First-principles data

## NbRb₃S₈Y₃ in R3̄m
r2SCAN+rVV10 results
valence-band separation Ev1 − Ev2 within the VBM spin channel: 1.44 eV

## ClCu₆O₈Pa in Fm3̄m
r2SCAN results
valence-band separation Ev1 − Ev2 within the VBM spin channel: 0.39 eV

## Co₃FeLi₃O₈ in C2/m
r2SCAN+U results
valence-band separation Ev1 − Ev2 within the VBM spin channel: 0.00 eV

## CeTiO3Br in C2/m
r2SCAN+U results
valence-band separation Ev1 − Ev2 within the VBM spin channel: 0.00 eV
separation of the valence-band edges of the two spin channels: 2.57 eV